Within r²SCAN+rVV10, the reaction Et2S → C2H5S* + C2H5* (Et2S = diethyl sulfide) on bare Cu(111) slab (lateral cell area: 0.88 nm²) (remark: a structure isn't fully relaxed) is found to have a C-S distance at the transition state (a bond that the reaction breaks) of 2.52 Å and a lower bound on the transition state's imaginary frequency of 343 cm-1.

The reaction BuSH → SH* + C4H9* (BuSH = butanethiol) on Co(0001) surface with a full monolayer of hydrogen adsorbed at fcc sites (lateral cell area: 0.84 nm²) was studied in r²SCAN+rVV10, where its C-S distance at the transition state (a bond that the reaction breaks) equals 2.41 Å and its lower bound on the transition state's imaginary frequency equals 226 cm-1.